Simulation summary

Within DFT (PBEsol), Ru<sub>3</sub>Co<sub>2</sub>Ni<sub>3</sub> in No. 115 (on the lattice of Fe3Co2Ni3) is found to have a nearest-neighbor distance averaged over all atoms of 2.452 angstrom and an average distance from the Ru site to its 12 nearest neighbors of 2.486 angstrom.

VW<sub>2</sub>MoS<sub>8</sub> in No. 156 (on the lattice of TaW2MoS8) was studied in PBE+D3(BJ), where its nearest-neighbor distance averaged over all atoms equals 2.400 angstrom and its average distance from the V site to its 6 nearest neighbors equals 2.361 angstrom.